tetragonal HfAg3NaS4 (No. 111)
functional: DFT-PBEsol
ΔE relative to the P-43m configuration: 157.0 meV per atom

orthorhombic ZnHg3S4 (No. 38), ordered Imm2 structure
functional: BEEF-vdW
remark: doubtful: it includes the strain energy of another functional's geometry
ΔE relative to the P-43m configuration: 11.75 meV per atom